Computed values

## rhombohedral CaHgC2O6 [R-3, no. 148]
G0W0@r2SCAN, before the exciton results
computed G₀W₀ quasiparticle gap (excitonic effects neglected): 4.59 eV